H_i defect in amorphous In-Ge oxide, cation ratio In:Ge = 5:1, site-averaged value by HSE06 (relaxed in HSE06) (remark: a learned potential made the glass; not checked against measurements; in r2SCAN it would probably ionise first at some sites) => lowest single-hop barrier (charge -1, H moves among the metals) 0.80 eV
interstitial fluorine in amorphous InGaZnO₄ quenched at 270 K/ps, site-averaged value by DFT-HSE06 (remark: a learned potential made the glass; not checked against measurements; a lower hop is often missed; one hop doesn't show how mobile it is) => lowest single-hop barrier (charge -1, F moves to another place) 0.95 eV
an interstitial O2 molecule in amorphous In-Ga oxide (In:Ga = 1:5), mean over sites beside voids by DFT-HSE06 (remark: a learned potential made the glass; not checked against measurements; only 4 of 8 sites gave a value; it may sooner change its charge at most sites; a lower hop is often missed; one hop doesn't show how mobile it is; the sites that gave a value needn't be typical) => lowest single-hop barrier (charge 0, O2 moves to another place) 2.06 eV
O-vacancy defect in an a-In-W-O film composition of In:W = 14:1 (atomic), first shell of O site = 3 In, mean, n = 8 sites by DFT-HSE06 (remark: a learned potential made the glass; not checked against measurements) => lowest single-hop barrier (charge +2, the vacancy moves) 0.57 eV